Simulation summary

- ZrCuGeSi in No. 129, (112) surface: DFT-r2SCAN E_vac − E_F 4.46 eV
- monolayer MoTe2 stacked on monolayer HfSe2: r2SCAN+rVV10 E_b 15.7 meV/Å^2, van der Waals gap 3.65 Å, interfacial dipole shift -0.125 eV
- VIr3 (110)/AlN (11-20) interface: r2SCAN+rVV10 (remark: this method failed a lab check: work of separation) work of separation W_sep 2.68 J/m2
- YPd3 (100) deposited on NiO (100): r2SCAN+rVV10 with HSE06 band edges (remark: this method failed a lab check: a barrier's change between two metals on one substrate) n-type Schottky barrier 2.31 eV, p-type Schottky barrier 2.31 eV